CuRhTe2 (P-3m1) by r2SCAN -> mean atomic volume 20 A^3/atom